Computed values

V3BiSb [R-3m, #166], +1% biaxial strain in the (0001) plane by GGA-PBEsol => cell volume per atom 17.9 Å³ per atom
GeSe (germanium monoselenide), sheet, +3% biaxial strain in its plane by GGA-PBEsol => computed E_gap 1.11 eV
TlGaPAs [P3m1, #156], -2% uniaxial strain along [0001] by GGA-PBEsol => avg. transverse strain ε_T 0.487 %
YGa2Al3N6 [P3m1, #156], +2% biaxial strain in the (11-20) plane by HSE06@PBE => computed E_gap 3.00 eV
HfCd2 [Fd-3m] by GGA-PBEsol => average DOS within approximately ±0.2 eV of the Fermi level 1.242 states/eV per atom
B20 ruthenium monosilicide by GGA-PBEsol => cell volume per atom 12.9 Å³ per atom
Nb2WMo3 [Cmm2, #35] by SevenNet-l3i5 (machine-learned potential) => arithmetic mean of the Voigt and Reuss shear moduli 43.99 GPa, Hill-averaged Young's modulus 124.4 GPa
Cs2PbSnBr6 [P4/mmm], +2.4% biaxial strain in the (110) plane by PET-OMat-S (machine-learned potential) => cell volume per atom 43.3 Å³ per atom